r2SCAN+rVV10//rev-vdW-DF2 predicts that the Si3H8* → SiH3SiHSiH3* + H* step on PtSi(011) with Si termination, axes b < a < c, and 5.1 F per nm² preadsorbed (1.58 nm² surface supercell) (remark: the same calculation in rev-vdW-DF2 missed its lab check on clean surfaces' barriers) has a reverse barrier height, Eb,rev, from products at infinite separation on the surface of 0.44 eV. rev-vdW-DF2 gives CH2C adsorbed on Ir(111) with an C precoverage of 3.9 nm⁻² (1.03 nm² surface supercell) (remark: the search may have missed a lower arrangement of the layer) a shortest C–Ir bond length between adsorbate and surface of 1.99 Å, an intra-adsorbate C–C bond length of 1.41 Å and a carbon–hydrogen bond length in the adsorbate of 1.09 Å. r2SCAN predicts that Sn_W in a-W39Si23N38 (mean of the per-site values) (remark: not checked against measurements; a learned potential made the glass; some hops end in hardly any well; sites were chosen for an easy hop of the host's atom) has a migration barrier into a neighboring W vacancy of 1.42 eV. rev-vdW-DF2//r2SCAN+rVV10 predicts that the reaction Mg* + 2 Cl* + CH3COOH(g) → Mg vacancy + MgCl(CH3COO)(g) + HCl(g) at a top Mg atom (originally bonded to 5 Cl) on (10-14) facet of MgCl2 (surface unit cell of 1.56 nm²) (remark: r2SCAN+rVV10 missed its lab check on which materials etch) has an overall reaction energy per atom removed of 2.80 eV. r2SCAN with semicore states predicts that an O atom (bonded to 1 In and 2 Ga at 1.83 to 2.03 Å) in amorphous oxide of In and Ga in the atomic ratio 1:2 (defect-free quenched configuration #4) (remark: such values missed their lab check; a learned potential made the glass) has a ¹⁷O quadrupolar coupling constant C_Q of 5.31 MHz. r2SCAN with half a core hole predicts that an O atom (neighbours Ga at 1.93 Å (which has 5 O), Ga at 1.95 Å (4 O), Zn at 1.98 Å (4 O), Zn at 2.16 Å (5 O)) in amorphous multicomponent oxide with In, Ga and Zn cations in a mole ratio of 1:2:1 (quenched sample no. 5, free of defects, convolved with a 1 eV broadening function, energies calibrated on the observed peak of ZnO) (remark: such values missed their lab check; a learned potential made the glass) has a leading-edge position of the O K-edge XAS at σ_abs = 0.25 Mb of 532.64 eV, an E_centroid (O K-edge XAS, 528–548 eV) of 539.18 eV, an O K-edge NEXAFS peak position (1st of 2) of 535.6 eV and a position of the 2nd of 2 oxygen K-edge absorption peaks of 538.2 eV. r2SCAN molecular dynamics predicts that the nitrogen recoil atom in Si3N4 (trisilicon tetranitride) (β-Si3N4 lattice, threefold-axis site, 3 Si nearest neighbours, 182-atom supercell, 0 K, displacement direction [-0.96 1 -0.04 0.97], 15° from the closest bond direction, line passing 0.5 Å from the Si atom 1.7 Å ahead) has a maximum kinetic energy of any atom other than the PKA at a recoil energy of 35.7 eV of 18.0 eV, a maximum kinetic energy of any atom other than the PKA at a recoil energy of 39.1 eV of 19.9 eV and a maximum kinetic energy of any atom other than the PKA at a recoil energy of 42.8 eV of 21.7 eV. r2SCAN predicts that an O atom (bonded to 2 Ga and 1 Zn; 2.87 Å from the defect) at an O vacancy (charge +2; the missing O was bonded to 1 Ga and 2 Zn; nearest metals Zn at 2.2 Å, Zn at 2.3 Å, Ga at 2.7 Å, Ga at 3.1 Å and Zn at 3.3 Å) in amorphous oxide of Ga and Zn in the atomic ratio 1:5 (remark: not checked against measurements; a learned potential made the glass; includes a lasting rearrangement of the glass; without the cell's charged background, about 0.2 eV higher per unit of positive charge; with the core hole its sign may differ) has an O 1s XPS binding energy shift (initial-state approximation) referenced to the mean of all O sites in the defect-free film of 0.07 eV and an O 1s BE shift (initial state only, same atom, defective minus pristine) of -0.15 eV.